monoclinic BiAuO$_2$ (P2$_1$/m) / r²SCAN / ion-clamped dielectric constant (r²SCAN) 6.70
tetragonal Cu$_2$BeO$_2$ (I4/mmm) / r²SCAN / ion-clamped dielectric constant (r²SCAN) 4.47
orthorhombic CdIn$_2$GeN$_4$ (Pmn2$_1$) / r²SCAN / ion-clamped dielectric constant (r²SCAN) 7.18
rhombohedral CaPbSe$_2$ (R$\bar{3}$m) / r²SCAN / ion-clamped dielectric constant (r²SCAN) 7.76
Mg2CdAs2 (Fdd2) / r²SCAN / ion-clamped dielectric constant (r²SCAN) 9.80
monoclinic Cs$_4$Te$_3$S$_3$ (P2$_1$) / r²SCAN / ion-clamped dielectric constant (r²SCAN) 5.18
monoclinic Be$_5$Al$_6$O$_{14}$ (P2$_1$) / r²SCAN / ion-clamped dielectric constant (r²SCAN) 3.00
hexagonal tantalum dioxybromide (P6/mmm) / r²SCAN / ion-clamped dielectric constant (r²SCAN) 3.37
triclinic LuBiB$_{15}$C$_{11}$N$_{15}$H$_{26}$Te$_3$ (P1) / r²SCAN / ion-clamped dielectric constant (r²SCAN) 4.86
monoclinic RbTe$_2$O$_6$ (C2/m) / r²SCAN / ion-clamped dielectric constant (r²SCAN) 4.35
tetragonal HgBe$_4$I$_{10}$ (I$\bar{4}$) / r²SCAN / ion-clamped dielectric constant (r²SCAN) 2.87
orthorhombic GaAl$_2$F$_7$ (Pmc2$_1$) / r²SCAN / ion-clamped dielectric constant (r²SCAN) 4.95
cubic beryllium tungstate (F$\bar{4}$3m) / r²SCAN / ion-clamped dielectric constant (r²SCAN) 2.35
tetragonal Zn$_2$AuAlSe$_4$ (I$\bar{4}$2m) / r²SCAN / ion-clamped dielectric constant (r²SCAN) 7.28
monoclinic Cs$_4$Te$_2$Se$_3$S (Pm) / r²SCAN / ion-clamped dielectric constant (r²SCAN) 4.82
Th3P4-type zirconium(IV) nitride / r²SCAN / ion-clamped dielectric constant (r²SCAN) 11.26
ScSbO4 (Cmmm) / r²SCAN / ion-clamped dielectric constant (r²SCAN) 4.14
Mg2AlNbO6 (R3) / r²SCAN / ion-clamped dielectric constant (r²SCAN) 3.74
tetragonal cesium tantalate (P4mm) / r²SCAN / ion-clamped dielectric constant (r²SCAN) 3.60
orthorhombic magnesium tungstate (Cmmm) / r²SCAN / ion-clamped dielectric constant (r²SCAN) 4.52
tetragonal LiBe$_2$GaSe$_4$ (I$\bar{4}$2m) / r²SCAN / ion-clamped dielectric constant (r²SCAN) 5.67
trigonal CaMg$_2$AsP (P3m1) / r²SCAN / ion-clamped dielectric constant (r²SCAN) 7.35
hexagonal WSi$_2$N$_4$ (P6$_3$/mmc) / r²SCAN / ion-clamped dielectric constant (r²SCAN) 6.45
monoclinic Ge$_2$B$_2$O$_7$ (C2/m) / r²SCAN / ion-clamped dielectric constant (r²SCAN) 3.76